First-principles data

BeTbCsSe3 (Cmcm, No. 63) | r2SCAN+rVV10 shifted to the HSE06 gap | index of refraction along a at a wavelength of 589 nm 2.43 | index of refraction along b at a wavelength of 589 nm 2.27 | refractive index for 589 nm light polarised parallel to the c-axis 2.41
Ti4Sc2Ba6O17 (P6_3/mmc, No. 194) | r2SCAN shifted to the HSE06 gap | ordinary-ray index of refraction at a wavelength of 589 nm 2.05 | refractive index for 589 nm light polarised parallel to the c-axis 2.10